Computed values

1. YPtSbO6 in P312: a learned potential, Reuss's bound at 300 K, on a structure that the potential relaxed and DFT didn't MLFF Reuss bound on the bulk modulus at T = 300 K 160.4 GPa
2. F3 K2 Mo1 Na1 O3 in R3: r²SCAN+rVV10 formation energy per atom -2.7 eV per atom
3. Bi1 La2 Na1 S1 Se1 in P-3m1, wavelength: 248: HSE06 with independent particles, at long wavelengths zero-frequency refractive index n(0) from HSE06 bands in the IPA 2.98, long-wavelength birefringence in the independent-particle approximation with HSE06 bands 0.276
4. C12 Li3 Te1 in P-3m1: r²SCAN net spin moment 0.0 Bohr magnetons per atom
5. Al1 Be2 Cu1 Se4 in I-42m, temperature: 300, grain: 20: Boltzmann equation in PET-MAD, on a structure that the potential relaxed and DFT didn't relative coherence contribution to the lattice thermal conductivity at 300 K (BTE, machine-learned potential) 0.74 %, 4-phonon scattering normalised by total scattering for heat-transporting modes at 300 K (phonon Boltzmann equation, MLFF) 12.1 %, MFP below which phonons contribute 50% of κ_lat at 300 K (ML potential, BTE) 178.8 nm, phonon thermal conductivity along a at 300 K from the BTE with MLIP force constants 12.64 W m⁻¹ K⁻¹, lattice thermal conductivity κ_b at 300 K from BTE calculations with an ML potential 12.64 W m⁻¹ K⁻¹, c-axis phonon thermal conductivity κ_ph at T = 300 K (Boltzmann transport equation, MLFF) 11.52 W m⁻¹ K⁻¹
6. Ag1 Cu1 F5 in C2/c, gap: HSE06, wavelength: 193, thickness: 500: an independent-particle absorption spectrum (r²SCAN, shifted to HSE06's gap) theoretical offset of the absorption edge above E_g 0.10 eV, RI at 193 nm 1.12, birefringence at 193 nm 0.474
7. Bi1 Cu2 Y5 in I4/mcm: r²SCAN bulk modulus 61 GPa
8. Ba1 Mn4 O12 Sr3 in R-3m: r²SCAN+U theoretical energy band gap 0.8 eV
9. ilmenite MgSnO3: r²SCAN theoretical smallest direct band-gap energy E_g,dir 3.73 eV
10. Cd1 Cu2 Ge1 S2 Se2 in C2: HSE theoretical energy band gap 1.2 eV
11. O6 V2 W1 in P4_2/mnm: r²SCAN+U (remark: without scattering by spins) κ_ph,a (300 K, r2SCAN+U BTE) 11.53 W m⁻¹ K⁻¹, r2SCAN+U phonon thermal conductivity in the b direction at 300 K from the Boltzmann transport equation 11.53 W m⁻¹ K⁻¹, c-axis lattice thermal conductivity at 300 K from the Boltzmann transport equation with r2SCAN+U 8.16 W m⁻¹ K⁻¹, maximum directional κ_L at 300 K from the r2SCAN+U phonon Boltzmann transport equation 11.53 W m⁻¹ K⁻¹, κ_l,avg (300 K, isotopically pure, BTE, r²SCAN+U) 10.46 W m⁻¹ K⁻¹
12. Rb2 Sn1 Te4 in Pnma, (001)-oriented surface: r²SCAN+rVV10 surface energy per unit area 0.3 J/m²